Within r2SCAN meta-GGA, Pb substituting for Ge in Sn4GeSi3 (space group Amm2) (1 in 4) is found to have a unit-cell edge length a of 4.304 Å, a cell parameter along the b axis of 8.537 Å, a c-axis length of 12.18 Å, a ⟨dNN⟩ (dopant site, 4-fold coordination) of 2.799 Å and a relative variation of the volume per atom of 1.752 %.
Germanium incorporated on the antimony sublattice (Ge_Sb) (site 5 of 5) in In7P2Sb5 (space group P1, No. 1) (1 out of 10) was studied in r2SCAN meta-GGA, where its unit-cell edge length a equals 4.438 Å, its cell parameter along the b axis equals 7.758 Å, its c-axis length equals 13.52 Å, its ⟨dNN⟩ (dopant site, 4-fold coordination) equals 2.630 Å and its relative variation of the volume per atom equals -1.660 %.
SnCdPb2Te4 (space group P4mm, No. 99) was studied in PET-OMAD-S (machine-learned potential), where its E_f equals -0.3 eV atom⁻¹.
Hafnium incorporated on the titanium sublattice (Hf_Ti) (site 2 of 4) in Zn2NbTi9 (space group P4/mmm, No. 123) (1 out of 18) was studied in GGA-PBEsol, where its substitution energy equals 0.2 eV.
Within HSE06 hybrid DFT, the Bi2Ir(001) surface (space group C2/m, No. 12) (17.5-Å-thick slab) is found to have an electronic density of states near the Fermi level (within about 0.2 eV) of 0.433 states/eV per atom.
the ZnNi2Mo(110) surface (space group P4/mmm, No. 123) (9.3-Å-thick slab) was studied in r²SCAN+rVV10, where its electronic density of states near the Fermi level (within about 0.2 eV) equals 0.722 states/eV per atom.
AuK2Br5 (space group C2/m, No. 12) was studied in HSE06 hybrid DFT, where its volumetric mass density equals 3.867 g/cm³, its average nearest-neighbor distance equals 2.731 Å, its unit-cell edge length a equals 9.853 Å, its cell parameter along the b axis equals 8.813 Å, its c-axis length equals 7.725 Å and its cell angle beta (conventional cell) equals 120.3 deg.
A neutral Ge vacancy (site 4 of 12) in Ge6C (space group R3m) (42-atom cell, C-rich) was studied in HSE06 hybrid DFT (remark: doubtful: it includes the strain energy of another functional's geometry), where its defect formation enthalpy ΔHf equals 2.7 eV.
Within r2SCAN meta-GGA, the AuCsC2(110) surface (space group P4/mmm, No. 123) (10.0-Å-thick slab) is found to have an E_vac − E_CBM of 2.6 eV.
the AuPd2RhSc4(10-10) surface (space group R-3m, No. 166) (4.0-Å-thick slab) was studied in HSE06 hybrid DFT, where its work function φ equals 3.2 eV.
Ru2W (space group I41/amd, No. 141) was studied in GGA-PBEsol, where its electronic density of states near the Fermi level (within about 0.4 eV) equals 0.808 states/eV per atom, its shear modulus (VRH average) equals 143.7 GPa, its Young's modulus (Voigt–Reuss–Hill average) equals 377.1 GPa, its single-crystal elastic constant C11 equals 476.4 GPa, its single-crystal elastic constant C12 equals 274.3 GPa and its single-crystal elastic constant C13 equals 260.5 GPa.
Within MACE-MPA-0 (machine-learned potential), Ti5O (space group C2/c, No. 15) is found to have an E_f of -1.0 eV atom⁻¹.
Within PBEsol+DMFT, SnFe3 (space group Pm-3m, No. 221) is found to have a largest paramagnetic-state d-shell local moment at long times of 1.809 μ_B, an instantaneous d-shell moment (maximum over sites) of 2.321 μ_B and a m*/m_band of 4.891.
Within HSE06 hybrid DFT, a neutral Hf vacancy in HfS2 (space group Fd-3m) (24-atom cell, S-rich) (remark: doubtful: it includes the strain energy of another functional's geometry) is found to have a defect formation enthalpy ΔHf of 2.9 eV.
Indium incorporated on the tin sublattice (In_Sn) in SnGa2Ti5 (space group Fmmm, No. 69) (1 out of 4) was studied in AM05 (remark: doubtful: it includes the strain energy of another functional's geometry), where its substitution energy equals 0.9 eV.
Within HSE06 hybrid DFT, Zn2RuY (space group I4/mmm, No. 139) is found to have a calculated band-gap energy of 0.0 eV.
the NiSrF4(010) surface (space group Cmc21, No. 36) (7.2-Å-thick slab) was studied in GGA-PBEsol (remark: not the ground state), where its E_vac − E_CBM equals 4.8 eV.
Tungsten incorporated on the molybdenum sublattice (W_Mo) in Ru5Mo (space group Amm2, No. 38) (1 out of 6) was studied in r2SCAN meta-GGA, where its unit-cell edge length a equals 4.303 Å, its cell parameter along the b axis equals 2.726 Å, its c-axis length equals 14.16 Å, its ⟨dNN⟩ (dopant site, 12-fold coordination) equals 2.706 Å and its relative variation of the volume per atom equals 0.077 %.
Sc substituting for Sr in Sr2ZnWO6 (space group I4/m) (1 in 6) was studied in AM05, where its M_tot per cell equals 0.997 μ_B and its max. atomic spin moment ms equals 0.247 μ_B.
Within vdW-DF3-opt2, B2PAs (space group Cm, No. 8) (+1.2% in-plane biaxial strain, (10-10)-oriented (pseudocubic {211})) is found to have a calculated widest gap in the density of states around EF of 0.941 eV and a calculated energy gap between occupied and unoccupied states of 0.941 eV.
Gallium incorporated on the boron sublattice (Ga_B) (next to 1 B and 8 Fe) in Fe6B2Ge (space group Immm, No. 71) (1 out of 8) was studied in HSE06 hybrid DFT, where its electronic density of states near the Fermi level (within about 0.4 eV) equals 0.294 states/eV per atom, its spin polarisation in the vicinity of the Fermi level equals -28.55 %, its M_tot per cell equals 67.46 μ_B and its max. atomic spin moment ms equals 3.105 μ_B.
A thin film exposing the (100) face of MoZrHf (approximately 8 Å thick) was studied in vdW-DF3-opt2, where its electronic density of states near the Fermi level (within about 0.2 eV) equals 1.371 states/eV per atom.
Within HSE06 hybrid DFT, a neutral Mo vacancy in V3Mo3Sn2 (space group R32) (32-atom cell, from the pure elements) (remark: doubtful: it includes the strain energy of another functional's geometry) is found to have a defect formation enthalpy ΔHf of 3.0 eV.
Within GGA-PBEsol, RhCuZn6 (space group Pmm2) is found to have an electronic density of states near the Fermi level (within about 0.4 eV) of 0.295 states/eV per atom.